PBEsol run on cobalt monoboride in I41/amd finished: density of states within about 0.2 eV of the Fermi energy = 0.714 states/eV per atom, total-energy difference E − E_Cmcm = 24.61 meV per atom
PET-MAD-S 1.6 (machine-learned potential) run on Cs3KH3Br in Pmmm finished: G_H = 5.48 GPa, Hill Young's modulus E_H = 14.17 GPa, largest normal-mode wavenumber at the simulation cell's Brillouin-zone center = 647.0 cm-1, ν_H = 0.293, aggregate compressional wave velocity V_P = 2.502 km/s, v_t (polycrystal) = 1.353 km/s
r2SCAN run on Mg4AsPN6 in Cm finished: electron effective mass m* = 0.34 m₀
WC run on IrPdCuGa in F-43m, -1% biaxial strain in the (001) plane finished: density of states within about 0.2 eV of the Fermi energy = 0.352 states/eV per atom, average band velocity magnitude at E_F = 5.653 10⁵ m/s
HSE06 run on ZrPtGa intermetallic in P63/mmc finished: bulk modulus = 159 GPa
PET-OMat-S (machine-learned potential) run on MgCu2GeSe4 in I-42m, under uniaxial strain of -3% in the [001] direction finished: lowest ω_opt(Γ) (< 0 if imaginary) = 56.63 cm-1
PBEsol run on germanium carbide in P-6m2, ε_biax = -1% in the (0001) plane finished: E(ε) − E(0) = 3.872 meV per atom, mean biaxial stress (tension positive) = -4.989 GPa
r2SCAN run on stannite-type Cu2CdGeTe4, under uniaxial strain of -1.6% in the [001] direction finished: cell parameter a = 6.219 Å, length of lattice vector c = 11.80 Å, D_calc = 5.983 g cm⁻³, ⟨d_NN⟩ = 2.611 Å, shortest Cu nearest-neighbour distance = 2.569 Å, longest Cu bond length in the first coordination shell = 2.569 Å [observed: unstrained Cu2CdGeTe4 (tetragonal, I-42m): a = 6.14 Å (XRD), density = 6.05 g/cm³]
r²SCAN+D3(BJ) run on MgAl2Se4 in Fd-3m (remark: doubtful: it includes the strain energy of another functional's geometry) finished: formation enthalpy = -1.12 eV per atom
SevenNet-0 (machine-learned potential) run on MgLaZnIn2 intermetallic in I4mm finished: G_H = 13.84 GPa, Hill Young's modulus E_H = 38.05 GPa, elastic stiffness constant C11 = 64.61 GPa, elastic stiffness constant C12 = 38.94 GPa, elastic stiffness constant C13 = 44.80 GPa, elastic stiffness constant C33 = 72.64 GPa
r2SCAN run on AuInTe2 (gold indium telluride) in I-42d finished: formation enthalpy = -0.30 eV per atom
r2SCAN run on LaNiSi (lanthanum nickel silicide) in I41md finished: formation enthalpy = -0.74 eV per atom
HSE06 run on InGa2AsNSb in P1 (remark: doubtful: it includes the strain energy of another functional's geometry) finished: energy relative to the composition-weighted average of InGa2As2Sb and InGa2N2Sb in their Cm forms = 10.66 meV per atom
PBEsol run on MgZnSe2 in P3m1, at 3 GPa (remark: without LO-TO splitting) finished: highest optical phonon frequency at Γ = 312 cm-1
r2SCAN run on Ta2W4Mo intermetallic in R-3m (remark: without LO-TO splitting) finished: highest optical phonon frequency at Γ = 240 cm-1
HSE06 run on Sn2ZnO2Cl2 in C2/m finished: calculated energy gap = 3.00 eV
r²SCAN+D3(BJ) run on NaAlSe2 (sodium aluminum selenide) in R3m finished: calculated lowest direct bandgap = 2.654 eV
PET-MAD-S 1.6 (machine-learned potential) run on GaAl2As2P in I-4m2 finished: elastic stiffness constant C44 = 55.02 GPa, ν_H = 0.247, estimated Vickers hardness (empirical correlation) = 6.367 GPa, aggregate compressional wave velocity V_P = 5.739 km/s, v_t (polycrystal) = 3.324 km/s, elastic Debye temperature θ_D = 391.5 K
MACE-MPA-0 (machine-learned potential) run on NiAs-type chromium monotelluride in P63/mmc finished: formation enthalpy = -0.06 eV per atom
PBEsol run on copper niobate in P-1 (remark: not the ground state) finished: formation enthalpy = -2.19 eV per atom
Stillinger-Weber (force field) run on Cd6ZnSe7 in R3m finished: elastic stiffness constant C44 = 26.83 GPa, ν_H = 0.267, aggregate compressional wave velocity V_P = 4.105 km/s, v_t (polycrystal) = 2.314 km/s, elastic Debye temperature θ_D = 255.8 K
MACE-MPA-0 (machine-learned potential) run on Ca4Bi2O in I4/mmm (remark: without LO-TO splitting) finished: highest optical phonon frequency at Γ = 275 cm-1
B3PW91 run on Zn2Pb3Te5 (zinc lead telluride) in I-4m2, cell parameters taken from Zn2Hg3Te5 (remark: doubtful) finished: calculated lowest direct bandgap = 0.857 eV
PET-MAD-S 1.6 (machine-learned potential) run on Sc4Ru intermetallic in I4/m finished: elastic stiffness constant C44 = 36.33 GPa, ν_H = 0.321, aggregate compressional wave velocity V_P = 4.813 km/s, v_t (polycrystal) = 2.474 km/s, elastic Debye temperature θ_D = 296.0 K